Computed values

1. ZrSiO4 in I41/amd, vacancy of Si, net spin 1 μB at charge -1 and 0 μB at charge -2, in a metastable form at charge -1: HISS (remark: one charge is never the lowest (negative U); this method missed its lab check) transition level above valence band (-1/-2) 3.58 eV, transition level below conduction band (-1/-2) 3.83 eV
2. Al7BN8 in No. 8, Li at an interstitial site (Li_i), an ordered alloy: DD-RSH-CAM (remark: a lower state may be missing; the carriers may be the host's own; this method missed its lab check) transition level above valence band (+1/0) 4.49 eV, transition level below conduction band (+1/0) 1.40 eV
3. aluminum nitride (AlN), vacancy-Sc pair (V_N–Sc_Al), in its lowest form at each charge: DD-r²SCAN (remark: not checked against measurements) transition level above valence band (0/-1) 4.74 eV, pressure coefficient of the transition level's height above the valence band (0/-1) 9 meV/GPa, pressure coefficient of the transition level's depth below the conduction band (0/-1) 35 meV/GPa
4. Zn7MgSe8 in No. 216, substitutional Pd on the Zn site (Pd_Zn), an ordered alloy, on the 4b site with 4 Se neighbours at a mean 2.47 Å: DD-RSH-CAM (remark: less sure for a partly filled d or f shell) transition level above valence band (+1/0) 0.54 eV, transition level below conduction band (+1/0) 2.66 eV, transition level above valence band (0/-1) 1.58 eV, transition level below conduction band (0/-1) 1.62 eV
5. orthorhombic tantalum(V) nitride, substitutional Ag on the Ta site (Ag_Ta), on the 8f site with 6 N neighbours at a mean 2.09 Å: DD-RSH-CAM (remark: less sure for a partly filled d or f shell) transition level above valence band (+2/-3) 1.53 eV, transition level below conduction band (+2/-3) 0.78 eV, transition level above valence band (-3/-4) 1.74 eV, transition level below conduction band (-3/-4) 0.57 eV
6. free-standing 1T-ZrSe2 monolayer with Si at the Se site: dielectric-dependent range-separated hybrid r²SCAN (remark: depends on the cell's size; a charge is only barely stable; such values missed their lab check) transition level above valence band (+1/0) 1.12 eV, transition level below conduction band (+1/0) 0.71 eV, transition level relative to the vacuum level (+1/0) -5.38 eV
7. baddeleyite-type hafnium oxide, vacancy-Ba pair (V_O–Ba_Hf), on the O site with 3 Hf neighbours at a mean 2.08 Å, net spin 0 μB at charge -2 and 1 μB at charge -3: HISS (remark: this method missed its lab check) transition level above valence band (-2/-3) 6.37 eV, transition level below conduction band (-2/-3) 0.20 eV
8. substitutional La on the Mo site in freestanding 2H-MoSe2 monolayer: DFT-HSE06 (remark: such values missed their lab check) transition level above valence band (-1/-2) 1.74 eV, transition level below conduction band (-1/-2) 0.23 eV, transition level relative to the vacuum level (-1/-2) -3.98 eV
9. rhombohedral yttrium oxyfluoride, substitutional K on the Y site (K_Y): G0W0 from r²SCAN + r²SCAN relaxation energies (remark: the host's gap may be too narrow; the carriers probably lie mostly on the host's atoms; not converged with the cell's size; not checked against measurements) transition level above valence band (+1/-1) 1.58 eV, transition level above valence band (-1/-2) 1.53 eV
10. Al7ScN8 in No. 8, Cl at an interstitial site (Cl_i), an ordered alloy: DD-RSH-CAM (remark: a lower state may be missing; not converged with the cell's size; this method missed its lab check) transition level above valence band (+1/-1) 3.68 eV, transition level below conduction band (+1/-1) 2.33 eV
11. C in Fd-3m, W on C's site, net spin 0 μB at charge +2 and 1 μB at charge +1: DD-r²SCAN transition level above valence band (+2/+1) 0.46 eV, transition level below conduction band (+2/+1) 5.13 eV
12. alpha-tellurium dioxide in No. 92, substitutional Ag on the Te site (Ag_Te): DFT-HSE06 (remark: less sure for a partly filled d or f shell; the host's gap may be too narrow) transition level above valence band (+1/-2) 1.19 eV, transition level below conduction band (+1/-2) 3.01 eV, transition level above valence band (-2/-3) 1.91 eV, transition level below conduction band (-2/-3) 2.28 eV
13. rhombohedral lanthanum aluminate in No. 167, H-N pair (H_i–N_O), in its lowest form at each charge: DD-r²SCAN (remark: the pair may not be bound; not checked against measurements) transition level above valence band (0/-2) 5.67 eV
14. zinc-blende GaSb in F-43m, Ga on Sb's site next to a vacancy of Sb, in its lowest form at each charge: DFT-HSE06 (remark: not checked against measurements) transition level above valence band (0/-1) 0.00 eV, pressure coefficient of the transition level's height above the valence band (0/-1) -2 meV/GPa, pressure coefficient of the transition level's depth below the conduction band (0/-1) 155 meV/GPa
15. O_i in a-In-Ga-Zn-O (In:Ga:Zn = 4:1:1), at a site where it rests at charge 0 as a peroxide ion, with O bonded to Ga at 2.00 Å, In at 2.26 Å, Zn at 2.30 Å, and O bonded to Zn at 1.99 Å, Ga at 2.03 Å, In at 2.28 Å: DFT-HSE06 (remark: a learned potential made the glass; not checked against measurements, and a related check on crystals missed; one site in one model; includes a lasting rearrangement of the glass) transition level above valence band (0/-2) 1.33 eV
16. 4H-SiC in P63mc, Ga on Si's site next to vanadium (V, which isn't a vacancy) on Si's site, on the hexagonal site of Si and the quasi-cubic site of Si, net spin 1 μB at charge -1 and 2 μB at charge -2: DD-r²SCAN (remark: the pair isn't bound at some charges) transition level above valence band (-1/-2) 2.65 eV, transition level below conduction band (-1/-2) 0.85 eV
17. α-alumina in No. 167, substitutional N on the O site (N_O), net spin 0 μB at charge +1 and 1 μB at charge 0: DFT-HSE06 (remark: the spin is unsure) transition level above valence band (+1/0) 1.27 eV, transition level below conduction band (+1/0) 6.84 eV
18. hexagonal La2O3 in P-3m1, Sb on La's site, net spin 0 μB at charge 0 and 1 μB at charge -1: HISS (remark: one charge is never the lowest (negative U); this method missed its lab check) transition level above valence band (0/-1) 5.21 eV, transition level below conduction band (0/-1) 0.69 eV
19. ferroelectric strontium bismuth tantalate, substitutional Cr on the Ta site (Cr_Ta): G0W0 from r²SCAN + r²SCAN relaxation energies (remark: less sure for a partly filled d or f shell; the host's gap is unsure; not converged with the cell's size; not checked against measurements) transition level above valence band (+1/0) 1.23 eV
20. ZnMgSe2 in No. 115, substitutional C on the Mg site (C_Mg), an ordered alloy: r²SCAN+rVV10 with HSE06 band edges (remark: the host's gap may be too narrow) transition level above valence band (-1/-2) 2.54 eV, transition level below conduction band (-1/-2) 0.41 eV
21. AlGaSb2 in No. 115, substitutional Mg on the Al site (Mg_Al), an ordered alloy: HSE06 + a hydrogenic model with r²SCAN's band mass (remark: spin-orbit coupling matters here, and is left out; not checked against measurements) transition level above valence band (0/-1) 0.02 eV, transition level below conduction band (0/-1) 1.07 eV
22. zinc-blende GeSi, substitutional Nb on the Si site (Nb_Si): DFT-HSE06 (remark: less sure for a partly filled d or f shell; a charge may not be stable) transition level above valence band (+1/0) 0.10 eV
23. gallium nitride (GaN), vacancy-Al pair (V_Ga–Al_Ga), net spin 3 μB at charge 0 and 2 μB at charge -1: DFT-r2SCAN (remark: the spin is unsure; this method missed its lab check) transition level above valence band (0/-1) 0.95 eV, transition level below conduction band (0/-1) 1.41 eV
24. HZO (HfZrO4) in No. 7, O self-interstitial (O_i), net spin 0 μB at charge +2 and 1 μB at charge +1, in a metastable form at charge +2: HISS (remark: one charge is never the lowest (negative U); the host itself traps this carrier about as well; this method missed its lab check) transition level above valence band (+2/+1) 0.87 eV, transition level below conduction band (+2/+1) 5.63 eV
25. aluminum antimonide (AlSb), Pt at an interstitial site (Pt_i): G0W0 from r²SCAN + r²SCAN+rVV10 relaxation energies (remark: a lower state may be missing; spin-orbit coupling matters here, and is left out; less sure for a partly filled d or f shell; a charge may not be stable; not converged with the cell's size; not checked against measurements) transition level above valence band (0/-2) 1.58 eV
26. Ge4SeS3 in P-1, interstitial Ru, an ordered alloy: DFT-HSE06 (remark: a lower state may be missing; less sure for a partly filled d or f shell; a charge may not be stable; this method missed its lab check) transition level above valence band (+2/+1) 0.70 eV, transition level below conduction band (+2/+1) 0.93 eV, transition level above valence band (+1/0) 0.86 eV, transition level below conduction band (+1/0) 0.78 eV, transition level above valence band (0/-1) 0.94 eV, transition level below conduction band (0/-1) 0.70 eV
27. Al4Sb3As in P-43m, Mg on Al's site, an ordered alloy: r²SCAN+rVV10 with HSE06 band edges (remark: spin-orbit coupling matters here, and is left out; may be too deep; only probably shallow; this method missed its lab check) transition level above valence band (0/-1) 0.12 eV, transition level below conduction band (0/-1) 1.30 eV
28. rhombohedral BaTiO3 in R3m, Rh on Ba's site: DFT-HSE06 (remark: less sure for a partly filled d or f shell; the host's gap is unsure) transition level above valence band (0/-1) 2.76 eV, transition level below conduction band (0/-1) 1.39 eV
29. cubic boron nitride, substitutional vanadium on the B site, net spin 0 μB at charge +2 and 1 μB at charge +1: DFT-HSE06 transition level above valence band (+2/+1) 0.24 eV, transition level below conduction band (+2/+1) 5.55 eV
30. zinc telluride (ZnTe), zinc divacancy (V_Zn–V_Zn), in its lowest form at each charge: DD-r²SCAN (remark: the pair may not be bound; not checked against measurements) transition level above valence band (-3/-4) 1.84 eV, pressure coefficient of the transition level's height above the valence band (-3/-4) 15 meV/GPa, pressure coefficient of the transition level's depth below the conduction band (-3/-4) 90 meV/GPa
31. extra Ir atom in amorphous SiO2 with one OH group per six Si, mean over cells' lowest sites: PBEsol on r²SCAN geometries (remark: not checked against measurements; the glass is a bond-switching model) transition level above valence band (+2/+1) 0.50 eV, transition level above valence band (+1/0) 2.29 eV, transition level above valence band (0/-1) 3.23 eV
32. diamond cubic Si in Fd-3m, Zn on Si's site next to interstitial Si, net spin 0 μB at charge +2 and 1 μB at charge +1: DD-r²SCAN (remark: it has rearranged away from the named sites) transition level above valence band (+2/+1) 0.26 eV, transition level below conduction band (+2/+1) 0.89 eV